rhombohedral Ba2AgCu in R3m, No. 160, (11-20) biaxial strain, ε∥ = -3%, ε⊥ = 0 by BEEF-vdW => theoretical band-gap energy 0.00 eV
Ta2W3Ti2 in R-3m by HSE06 => theoretical band-gap energy 0.00 eV
cubic La2Rh6BC in Fm-3m, No. 225, fixed Sm2Rh6BC cell by r2SCAN => theoretical band-gap energy 0.00 eV
monoclinic HfNbTa2C4 in P2/m, No. 10 by HSEsol+SOC => theoretical band-gap energy 0.00 eV
monoclinic Mg2Cd2HgSeTe4 in Cm, No. 8, (010)-plane biaxial strain: -2% by PBEsol => theoretical band-gap energy 0.73 eV
HgZnSSe in R3m, -1% biaxial strain in the (0001) plane by HSE06 => theoretical band-gap energy 0.63 eV
RbBaSrO6Br in R3m by evGW0@r²SCAN => theoretical band-gap energy 3.84 eV
monoclinic TaNbMo2 in C2/m, No. 12 by BEEF-vdW => theoretical band-gap energy 0.00 eV